DFT results

Within HISS, Cd1 Mg4 S6 Zn1 [P2/m] is found to have a calculated widest gap in the density of states around E_F of 2.984 eV and a calculated gap between the highest occupied and lowest unoccupied levels of 2.984 eV.
A substitutional As impurity at the Nb site in K1 Nb1 O3 [Pm] (1 in 8) was studied in HSE (remark: doubtful: the cells may differ in a second way, such as a distortion that only some of them made, so their differences needn't come from the stated change), where its calculated widest gap in the density of states around E_F equals 3.101 eV and its calculated gap between the highest occupied and lowest unoccupied levels equals 3.101 eV.
Within rSCAN, NaAcFeH6 [P3m1] is found to have a calculated widest gap in the density of states around E_F of 1.213 eV and a calculated gap between the highest occupied and lowest unoccupied levels of 1.213 eV.
Within HSE, a neutral Y vacancy defect in Al1 N6 Sc4 Y1 [P3m1] (48-atom cell) (remark: doubtful: the moment doesn't fit the electron count, so bands are partly filled on this k-mesh) is found to have a calculated widest gap in the density of states around E_F of 1.159 eV, a calculated gap between the highest occupied and lowest unoccupied levels of 0.000 eV, a total magnetic moment per cell of 1.5 μ_B and a highest spin magnetic moment among all atomic sites of 0.235 μ_B.